DFT results

## Ga2Al2S5Se (C2, No. 5), +1.5% (001) biaxial strain, out-of-plane dimension fixed
DFT-HSE06 results
remark: doubtful: two programs disagree under PBEsol
energy relative to the unstrained cell: 5.970 meV/atom

## GaIn3Te4, 2D slab, uniaxial strain of +1.5% parallel to the shortest primitive vector
PET-OMAD-S (machine-learned potential) results
energy relative to the unstrained cell: 1.079 meV/atom
uniaxial stress, positive in tension: 0.583 N/m

## ZrCo2Si2 (I4/mmm, No. 139), +3% (100) biaxial strain, out-of-plane dimension fixed
MACE-MPA-0 (machine-learned potential) results
energy relative to the unstrained cell: 32.29 meV/atom
mean in-plane stress, positive in tension: 11.65 GPa

## Ba2MnP2O8 (C2/m), +1.6% biaxial strain in the (001) plane
CHGNet 0.3.0 (machine-learned potential) results
energy relative to the unstrained cell: 2.759 meV/atom
mean in-plane stress, positive in tension: 1.601 GPa

## ZnBa2SeO6 (Fm-3m, No. 225), uniaxial strain ε = -1.2% along [001]
BEEF-vdW results
energy relative to the unstrained cell: 0.206 meV/atom
uniaxial stress, positive in tension: -0.428 GPa

## ZrCaSiGeO7 (P1, No. 1), -2.4% (001) biaxial strain, out-of-plane dimension fixed
DFT-HSE06 results
remark: doubtful: two programs disagree under PBEsol
energy relative to the unstrained cell: 15.72 meV/atom

## GeSe2 (P41212), +4.5% shear strain between [100] and [001]
PET-OMat-S+D3(BJ) (machine-learned potential) results
energy relative to the unstrained cell: 4.243 meV/atom
shear stress: 1.168 GPa

## In2PdPtLa (P4/nmm, No. 129), +0.75% [110]/[001] shear strain
SevenNet-l3i5 (machine-learned potential) results
energy relative to the unstrained cell: 0.038 meV/atom
shear stress: 0.083 GPa

## Ru3NbO8 (C2/m, No. 12), biaxial ε_∥ = +2%, (001) plane
SevenNet-l3i5 (machine-learned potential) results
energy relative to the unstrained cell: 5.388 meV/atom
mean in-plane stress, positive in tension: 4.054 GPa

## Sn2Ru3Nb2 (R3m, No. 160), +1.5% [1-100]/[11-20] shear strain
PET-OMAD-S (machine-learned potential) results
energy relative to the unstrained cell: 1.001 meV/atom
shear stress: 1.220 GPa

## hexagonal tungsten disilicide, uniaxial strain ε = +1.6% along [1-100]
DFT-PBEsol results
energy relative to the unstrained cell: 3.972 meV/atom
uniaxial stress, positive in tension: 5.868 GPa

## GaSnAgF6 (P3, No. 143), biaxial ε_∥ = -0.75%, (0001) plane
rev-vdW-DF2 results
energy relative to the unstrained cell: 0.687 meV/atom
mean in-plane stress, positive in tension: -0.728 GPa

## Cu3YLa2O6 (C2/m, No. 12), biaxial ε_∥ = -1.5%, (001) plane
SevenNet-l3i5 (machine-learned potential) results
energy relative to the unstrained cell: 2.280 meV/atom
mean in-plane stress, positive in tension: -1.379 GPa

## CoPdAu2In (P3m1), -1% uniaxial strain along [0001]
PET-OMat-S (machine-learned potential) results
energy relative to the unstrained cell: 0.713 meV/atom
uniaxial stress, positive in tension: -1.313 GPa

## Ba2ZnO3 (Immm), +1% uniaxial strain along [100]
rigid-ion Morse (force field) results
energy relative to the unstrained cell: 0.443 meV/atom
uniaxial stress, positive in tension: 0.810 GPa

## Y2Co4Si3P (P4mm), +2% uniaxial strain along [110], other dimensions held
PET-OMat-S (machine-learned potential) results
energy relative to the unstrained cell: 4.452 meV/atom
uniaxial stress, positive in tension: 4.722 GPa

## B20 AlPt (P2_13, No. 198), uniaxial strain ∥ [001]: -2.4%, transverse dimensions constant
MEAM (force field) results
energy relative to the unstrained cell: 10.35 meV/atom
uniaxial stress, positive in tension: -9.971 GPa

## 1T-tin diselenide (P-3m1, No. 164), biaxial ε_∥ = +1.5%, (10-10) plane
rev-vdW-DF2 results
energy relative to the unstrained cell: 2.354 meV/atom
mean in-plane stress, positive in tension: 0.961 GPa

## Pt2AuCu2Pd3 (C2/m), +2.4% uniaxial strain along [010]
EAM (force field) results
energy relative to the unstrained cell: 2.346 meV/atom
uniaxial stress, positive in tension: 2.270 GPa

## TiHfCd2O6 (R3, No. 146), uniaxial strain ε = -1.5% along [0001]
PET-OMat-S (machine-learned potential) results
energy relative to the unstrained cell: 1.209 meV/atom
uniaxial stress, positive in tension: -2.040 GPa

## L12 PdCu3 (Pm-3m), -1% uniaxial strain along [001]
EAM (force field) results
energy relative to the unstrained cell: 0.133 meV/atom
uniaxial stress, positive in tension: -0.329 GPa

## Au5Ta (P4/mmm, No. 123), uniaxial strain ε = -0.75% along [100]
EAM (force field) results
energy relative to the unstrained cell: 0.360 meV/atom
uniaxial stress, positive in tension: -0.907 GPa

## MgPd3Cu2 (P-3m1), +3% biaxial strain in the (10-10) plane
PET-OMAD-S (machine-learned potential) results
energy relative to the unstrained cell: 14.67 meV/atom
mean in-plane stress, positive in tension: 5.563 GPa

## Fe3Mn (R-3m, No. 166), uniaxial strain ∥ [0001]: +2.4%, transverse dimensions constant
MEAM (force field) results
energy relative to the unstrained cell: 6.371 meV/atom
uniaxial stress, positive in tension: 6.917 GPa